Simulation summary

Mo2SSe2Te (No. 6) by PET-OMat-S+D3(BJ) (machine-learned potential) → incompressibility 57 GPa
GeS2-II by DFT-LDA (remark: without LO-TO splitting) → top zone-centre optical mode 400 1/cm
LiSc2Pt (No. 225) by WC → average volume per atom 17.4 Å3/atom
Ga3AlN3As (No. 38) by GGA-PBE → average volume per atom 14.3 Å3/atom